First-principles data

Calculations on NaAgAl2Se4 (space group I-4) with DFT-r2SCAN yield a shallow-donor binding energy in the hydrogenic effective-mass approximation of 51.3 meV, a donor Bohr radius of 18.4 Å and a static dielectric constant for point-charge screening of 7.6.
With r2SCAN+rVV10, we obtain for orthorhombic HgZn3Te4 (space group #31) a shallow-donor binding energy in the hydrogenic effective-mass approximation of 9.0 meV, a donor Bohr radius of 67.2 Å and a static dielectric constant for point-charge screening of 11.9.
Calculations on monoclinic Sr3Ga2P4 (space group #15) with r2SCAN+rVV10 yield a shallow-donor binding energy in the hydrogenic effective-mass approximation of 26.7 meV, a donor Bohr radius of 16.7 Å and a static dielectric constant for point-charge screening of 16.0.
With DFT-r2SCAN, we obtain for orthorhombic Ba2ZnS3 (space group #62) a shallow-donor binding energy in the hydrogenic effective-mass approximation of 80.4 meV, a donor Bohr radius of 7.3 Å and a static dielectric constant for point-charge screening of 12.6.